Computed values

At the rev-vdW-DF2 level, the band of the less bonded N-H stretch of hydrogen-bonded NH2 bonded to Hf and Si (one mode per cell) at the reacting site after the step N-H* + HfCl4 → N-HfCl3* + HCl on β-Si3N4(0001) with 6.0 NH2 and 6.0 NH per nm² (1.5 nm² cell) (remark: not checked against measurements; the product may have lower forms) shows an infrared intensity (per cell, field normal to the surface) of 0.3 km/mol.
According to rev-vdW-DF2//r2SCAN+rVV10, the etch step *OH + *OH → *O + H2O(g) (H2O forming from OH and a neighbouring OH; once the site has reacted with 2 HBr) on bare m-ZrO2(001) surface (cell area 1.07 nm²) (remark: not checked against measurements; the product is barely a minimum; the surface is metastable, as it has a lower form) has a desorption energy of the gaseous product of 1.12 eV.
According to DFT-r2SCAN, an O atom (bonded to 3 In; 2.69 Å from the defect) at an O vacancy holding two H (charge 0; as two H on metals; the missing O was bonded to 3 In; nearest metals In at 1.9 Å, In at 2.1 Å, In at 2.3 Å, In at 3.1 Å and Ga at 3.4 Å) in amorphous In-Ga-Zn-O (In:Ga:Zn = 2:1:1) (remark: such values missed their lab check; a learned potential made the glass) has a quadrupole coupling C_Q of ¹⁷O of 3.85 MHz and a field-gradient asymmetry η of 0.38.
According to optB86b-vdW on r2SCAN geometries, beryllium diffusion via vacancies in B2 Zr1 (P6/mmm, #191) (substitutional on the Zr site, paired with V_Zr) (remark: the same calculation in r2SCAN missed its lab check; may not be converged with the cell's size; an upper bound) has an activation energy of diffusion at a fixed vacancy concentration of 4.26 eV.